orthorhombic Pd2In (Pnma), (001) slab, t_film = 12.4 Å by HSE12s (remark: doubtful: it includes the strain energy of another functional's geometry) -> surface energy 1.25 J/m²
orthorhombic PdF4 (Fdd2), (100) slab, t_film = 11.5 Å by LDA (remark: doubtful: it includes the strain energy of another functional's geometry) -> surface energy 1.11 J/m²
tetragonal V4CrMn3 (P4/mmm), (110) slab, t_film = 8.0 Å by HSE06 (remark: doubtful: it includes the strain energy of another functional's geometry) -> surface energy 3.70 J/m²
orthorhombic ZnVO3 (Pnma), (001) slab, t_film = 7.5 Å by AM05 (remark: doubtful: it includes the strain energy of another functional's geometry) -> surface energy 1.13 J/m²
tetragonal Sc3Pd2 (P4/mbm), (100) slab, t_film = 3.6 Å by LDA (remark: doubtful: it includes the strain energy of another functional's geometry) -> surface energy 1.65 J/m²
monoclinic InBNP (Cm), (010) slab, t_film = 7.5 Å by PET-MAD-S 1.6 (machine-learned potential) (remark: doubtful: the cells may differ in a second way, such as a distortion that only some of them made, so their differences needn't come from the stated change) -> surface energy -0.11 J/m²
monoclinic WPt2Ni2 (C2/m), (001) slab, t_film = 8.6 Å by HSEsol (remark: doubtful: it includes the strain energy of another functional's geometry) -> surface energy 2.90 J/m²
Z-phase TaCrN, (100) slab, t_film = 6.0 Å by PBEsol -> surface energy 3.54 J/m²
PdNiF2 (R-3m), (11-20) surface, 4.3 Å film by HSE06 (remark: doubtful: it includes the strain energy of another functional's geometry) -> surface energy 0.40 J/m²
cubic Ti2MoPd (Fm-3m), (110) slab, t_film = 11.0 Å by HSE06 (remark: doubtful: it includes the strain energy of another functional's geometry) -> surface energy 2.43 J/m²
Ti6CoS2 (P-62m), (10-10) surface, 17.3 Å film by PBEsol -> surface energy 1.63 J/m²
ScCo4Sn2Ge4 (I-42m), (100) surface, 9.7 Å film by HSE06 (remark: doubtful: it includes the strain energy of another functional's geometry) -> surface energy 1.58 J/m²